Simulation summary

When CoRh [I4_1/amd] is calculated with BLYP, the density of states within about 0.2 eV of the Fermi level is 1.639 states/eV per atom, the mean Fermi velocity is 2.825 10⁵ m/s, the spin polarisation near the Fermi level is -4.85 % and the largest spin moment on one atom is 1.404 μB.